Calculated properties

When Rb3K2LiBi2 (R-3m) is calculated with PBEsol, the mean atomic volume is 40.7 Å3/atom.
When a neutral Y self-interstitial in YCu3Al2 (P6/mmm) (54-atom host supercell) is calculated with BLYP, the electronic DOS in a window of about ±0.4 eV centered on the Fermi energy is 0.490 states/eV per atom.
When IrCo(001) surface (I4_1/amd) (film 9.3 angstroms in thickness) is calculated with rVV10 (remark: doubtful), the total magnetic moment per atom is 0.24 μB/atom.
When a Cs-on-K substitution in FrK2As (Fm-3m) (1 out of 16) is calculated with PET-MAD-S 1.6 (machine-learned potential), the energy of substitution is 0.09 eV.
We ran r²SCAN+rVV10 on a neutral Ag vacancy in Rb2AgBr3Cl (Amm2) (28-atom cell) and found that its electronic DOS in a window of about ±0.4 eV centered on the Fermi energy is 0.460 states/eV per atom.
When NbMo (Fd-3m) is calculated with PBEsol, the electronic DOS in a window of about ±0.2 eV centered on the Fermi energy is 0.633 states/eV per atom, the mean Fermi speed is 7.855 10⁵ m/s, the Voigt–Reuss–Hill shear modulus is 87.44 GPa, the aggregate Young's modulus Y (VRH) is 233.2 GPa, the elastic constant C11 is 406.4 GPa and the elastic constant C12 is 147.1 GPa.
We ran r2SCAN on the (11-20) surface of SrZn2In (R3m) (6.6 Å film) (remark: doubtful) and found that its electronic DOS in a window of about ±0.2 eV centered on the Fermi energy is 0.493 states/eV per atom.
When rocksalt ThC(001) surface (film 13.2 angstroms in thickness) is calculated with PBEsol, the work function Φ is 2.88 eV.
When a neutral vacancy on the O sublattice (site 3 of 3) in Y3PO3 (P-1) (pure-element reservoirs, 28-atom supercell) is calculated with PBEsol, the E_f is 6.58 eV.
We ran LDA on a film with its surfaces parallel to the (110) planes of TiAg2Al (ca. 8 Å thick, outermost titanium exchanged for niobium) and found that its electronic DOS in a window of about ±0.2 eV centered on the Fermi energy is 0.825 states/eV per atom.
We ran r2SCAN on Sr3MnN3(0001) surface (P6_3/m) (film 7.8 angstroms in thickness) (remark: doubtful) and found that its work function Φ is 2.60 eV.
When In(10-11) surface (P6_3/m) (film 8.2 angstroms in thickness) is calculated with PET-OMat-S (machine-learned potential), the specific surface energy is 0.26 J/m². Experimentally, In (phase not stated) has a mean surface energy of 0.674 J/m² (high temperature, printed temperature unit doubtful).
When a Cu-on-Ni substitution (site 2 of 3) in Pt5Ni7 (C2/m) (1 out of 21) is calculated with r2SCAN, the energy of substitution is 0.05 eV.
We ran MACE-MPA-0 (machine-learned potential) on Ga3Al2As2Sb3 (I-4m2) and found that its bulk modulus B is 54 GPa.
When Sc3Zr2N4(10-11) surface (R-3m) (film 5.5 angstroms in thickness) is calculated with LDA, the work function Φ is 3.56 eV.
We ran PBEsol+DMFT on Ta2Nb7(010) surface (C2/m) (film 4.6 angstroms in thickness) and found that its max. long-lived d moment (PM state) is 0.143 μ_B, its maximum equal-time d-shell moment is 1.761 μ_B and its quasiparticle mass renormalisation is 1.098.